ordered Sc0.5Al0.5N (space group R-3m, rhombohedral) (at 16 GPa) was studied in r2SCAN, where its change in volume equals -5.787 %.